DFT results

rhombohedral S2 Ti1 (space group R-3m), neutral vacancy on the titanium sublattice, Ti-rich by r2SCAN+rVV10 -> defect formation energy 6.40 eV
tetragonal Al3 Fe2 (space group I4/mmm), (001) surface, top layer Al, then Fe by r2SCAN -> sphere-integrated magnetisation of the outermost iron atoms 1.66 Bohr magnetons